DFT results

Calculations on LaPt2PdSi2 in P-3m1 with HSE06 (remark: doubtful: it includes the strain energy of another functional's geometry) yield a formation energy of -1.1 eV/atom.
Calculations on MgScAg2 in Fm-3m with SevenNet-l3i5 (machine-learned potential) yield a formation energy of -0.3 eV/atom.